At the r²SCAN+rVV10 level, K2Cu2SeS [P-6m2, no. 187] shows a calculated Kane energy parameter of the lowest vertical band-to-band transition of 1.58 eV.
According to r2SCAN, Zn9Ga4Te11 [Cm, no. 8] (gap: HSE06, wavelength: 589, thickness: 500) has a calculated Kane energy parameter of the lowest vertical band-to-band transition of 1.05 eV.
According to r2SCAN, ZrMo6S8 [P1, no. 1] (gap: G0W0, wavelength: 589, thickness: 100) has a calculated Kane energy parameter of the lowest vertical band-to-band transition of 0.05 eV.
At the r2SCAN level, YAu8Sc7S16 [Pm, no. 6] (gap: HSE06, wavelength: 589, thickness: 500) shows a calculated Kane energy parameter of the lowest vertical band-to-band transition of 0.00 eV.
According to r2SCAN, AlSb [F-43m] has a calculated Kane energy parameter of the lowest vertical band-to-band transition of 18.22 eV.
At the r²SCAN+rVV10 level, Mg2Zn5Al2O14H14Br4Cl2F4 [P-1, no. 2] shows a calculated Kane energy parameter of the lowest vertical band-to-band transition of 0.00 eV.
At the r²SCAN+rVV10 level, ordered Rb0.75K0.25Te [Pbam, no. 55] shows a calculated Kane energy parameter of the lowest vertical band-to-band transition of 0.00 eV.
According to r2SCAN, Y5Si3N9 [Cmce, no. 64] has a calculated Kane energy parameter of the lowest vertical band-to-band transition of 0.00 eV.
According to r2SCAN, KYZr2Te6 [P-31m, no. 162] has a calculated Kane energy parameter of the lowest vertical band-to-band transition of 2.12 eV.
At the r²SCAN+rVV10 level, K2NiTe2 [Immm, no. 71] shows a calculated Kane energy parameter of the lowest vertical band-to-band transition of 0.00 eV.
According to r²SCAN+rVV10, chalcopyrite zinc silicon arsenide [I-42d, no. 122] has a calculated Kane energy parameter of the lowest vertical band-to-band transition of 0.00 eV.
At the r²SCAN+rVV10 level, Mg3Te2I2 [P-3m1, no. 164] shows a calculated Kane energy parameter of the lowest vertical band-to-band transition of 0.80 eV.
According to r2SCAN, foordite (tin niobate) has a calculated Kane energy parameter of the lowest vertical band-to-band transition of 0.32 eV.
According to r²SCAN+rVV10, Rb2Te5 [P2_12_12_1, no. 19] has a calculated Kane energy parameter of the lowest vertical band-to-band transition of 0.00 eV and a calculated offset of the absorption edge above Eg of 0.14 eV.